Calculated properties

| formula | space group | theory | calculated bandgap [eV] |
|---|---|---|---|
| Al35MoN36 | Cm | HSEsol | 1.12 |
| Mg2CdWO6 | P2_1 | an optimally tuned hybrid with spin-orbit coupling | 4.89 |